First-principles data

| Crystal | Space group | Case | Method | Result | measured |
|---|---|---|---|---|---|
| AlB3P2As2 | P3m1, trigonal | - | rMS-RPBEl | electronic density of states near the Fermi level (within about 0.2 eV) 0.161 states/eV per atom | - |
| titanium silicide Ti2Si | Immm, orthorhombic | fixed Ti2Ga cell | HSE06 | electronic density of states near the Fermi level (within about 0.2 eV) 0.584 states/eV per atom; Fermi velocity averaged over the Fermi surface 4.157 10⁵ m/s | - |
| TiNbMoAl intermetallic | P4mm, tetragonal | [001], [110] shear strain component = +1.8% | PBEsol | electronic density of states near the Fermi level (within about 0.2 eV) 0.490 states/eV per atom; Fermi velocity averaged over the Fermi surface 2.908 10⁵ m/s; total energy per atom referenced to zero strain 1.332 meV/atom; tangential stress 1.448 GPa | - |
| Nb2TiMo2 intermetallic | I4/mmm, tetragonal | - | OFR2 | electronic density of states near the Fermi level (within about 0.2 eV) 1.261 states/eV per atom | - |
| rhenium silicide Re3Si | Pm-3n, cubic | - | TM | electronic density of states near the Fermi level (within about 0.2 eV) 0.915 states/eV per atom | - |
| zirconium tungsten nitride Zr2W3N5 | P-6m2, hexagonal | - | SCAN | electronic density of states near the Fermi level (within about 0.2 eV) 0.255 states/eV per atom | - |
| tantalum molybdenum nitride Ta2MoN3 | R32, rhombohedral | [0001] axis strained by +2%, remaining dimensions unchanged | vdW-DF3-opt1 | electronic density of states near the Fermi level (within about 0.2 eV) 0.406 states/eV per atom; total energy per atom referenced to zero strain 9.695 meV/atom; uniaxial tensile stress (negative in compression) 14.70 GPa | - |
| Pt3Ni2Au intermetallic | P4/mmm, tetragonal | under 2.5 GPa | PBEsol+SOC | electronic density of states near the Fermi level (within about 0.2 eV) 1.324 states/eV per atom; maximum local spin moment 0.567 μ_B; maximum on-site orbital magnetic moment (absolute value) 0.070 μ_B | - |
| niobium tungsten titanium silicide NbWTi2Si4 | Pmm2, orthorhombic | - | HISS | electronic density of states near the Fermi level (within about 0.2 eV) 0.365 states/eV per atom | - |
| CaRu2P2 | I4/mmm | on the lattice of YbRu2P2 | r²SCAN | electronic density of states near the Fermi level (within about 0.2 eV) 0.260 states/eV per atom | - |
| vanadium tungsten germanide V6WGe | Pm-3, cubic | - | WC | electronic density of states near the Fermi level (within about 0.2 eV) 0.836 states/eV per atom | - |
| rhombohedral lanthanum orthoferrite | R-3c, rhombohedral | -3% [0001] uniaxial strain | optB86b-vdW | electronic density of states near the Fermi level (within about 0.2 eV) 0.656 states/eV per atom; DOS spin polarization near E_F -57.18 %; maximum local spin moment 2.872 μ_B | unstrained LaFeO3 (Pnma): ordered moment 4.6 μB (for Fe) |
| AuSn | Pm-3m | - | HSE06 | electronic density of states near the Fermi level (within about 0.2 eV) 0.369 states/eV per atom; Fermi velocity averaged over the Fermi surface 13.96 10⁵ m/s | - |
| ZnAg | R-3m | on the lattice of AuAg | PBEsol | electronic density of states near the Fermi level (within about 0.2 eV) 0.289 states/eV per atom; Fermi velocity averaged over the Fermi surface 11.98 10⁵ m/s; directionally averaged bare plasma frequency 8.669 eV; bare in-plane plasma frequency ω_p,ab 8.470 eV; ω_p ∥ c 9.056 eV; mean ρ_0 × λ over crystal directions 8.780 10⁻¹⁶ Ω m² | - |
| CaYRh2 intermetallic | Fm-3m, cubic | - | rMS-RPBEl | electronic density of states near the Fermi level (within about 0.2 eV) 0.376 states/eV per atom; Fermi velocity averaged over the Fermi surface 7.846 10⁵ m/s | - |
| ZrAgZn intermetallic | P-6m2, hexagonal | - | LAK | electronic density of states near the Fermi level (within about 0.2 eV) 0.596 states/eV per atom; Fermi velocity averaged over the Fermi surface 4.118 10⁵ m/s | - |